DFT results

formula; symmetry; theory; computed Eg^dir − Eg (DD-RSH-CAM) [eV]
ordered Cd0.75Zn0.25S; I-42m; DD-RSH-CAM with spin-orbit coupling; 0.00
Li2Ga7; Cm; DD-RSH-CAM with spin-orbit coupling; 0.62
BaGe4O9; P321; DD-RSH-CAM with spin-orbit coupling; 0.00
B3 BeS; -; DD-RSH-CAM; 2.77